Simulation summary

Within transition-state theory on ωB97M-V//r²SCAN+rVV10, the reaction N-H* + MoO2Cl2 → N-MoOCl2(OH)* on AlN(0001), with NH2 on three in four of the top Al atoms and NH3 on the rest (1.00 nm² cell, gas at 10 Pa) (remark: r2SCAN+rVV10 missed its lab check on sticking probabilities; a higher saddle may lie on the way; includes a surface proton's move; other bonds change too; the polar slab has an unscreened field; the product can fall back, so it assumes a further step that takes 1 s; with estimated vibrations) is found to have a base-10 logarithm of the per-site net rate in s⁻¹ at 150 °C, assuming no competing reactions of -2.0, a base-10 logarithm of the per-site net rate in s⁻¹ at 250 °C, assuming no competing reactions of -4.5, a base-10 logarithm of the per-site net rate in s⁻¹ at 350 °C, assuming no competing reactions of -6.2 and a base-10 logarithm of the per-site net rate in s⁻¹ at 450 °C, assuming no competing reactions of -7.4.

Within transition-state theory on rev-vdW-DF2//r²SCAN+rVV10, the reaction O-H* + SiMe3(NMe2) → O-SiMe3* + HNMe2 (SiMe3(NMe2) = (dimethylamino)trimethylsilane) on β-Si3N4(0001) surface terminated with 6.0 OH nm⁻² and 6.0 NH nm⁻² (1.50 nm² cell, gas at 10 Pa) (remark: this method missed its lab check on sticking probabilities; a higher saddle may lie on the way; the saddle covers only part of the step; the slab has a lower form) is found to have a base-10 logarithm of the per-site net rate in s⁻¹ at 150 °C, assuming no competing reactions of -2.0, a base-10 logarithm of the per-site net rate in s⁻¹ at 250 °C, assuming no competing reactions of -2.2, a base-10 logarithm of the per-site net rate in s⁻¹ at 350 °C, assuming no competing reactions of -2.3 and a base-10 logarithm of the per-site net rate in s⁻¹ at 450 °C, assuming no competing reactions of -2.3.